First-principles data

Within DFT-r2SCAN, Ca2Cu3Sb in R-3m (fixed Ca2Pd3Sb cell) is found to have a nearest-neighbor distance averaged over all atoms of 2.870 Å and an average distance from the Cu site to its 12 nearest neighbors of 3.020 Å. Within HSE06+D3, LaFBr2 in P63/mmc (on the lattice of LaFI2) is found to have a nearest-neighbor distance averaged over all atoms of 2.808 Å and an average distance from the Br site to its 6 nearest neighbors of 3.142 Å.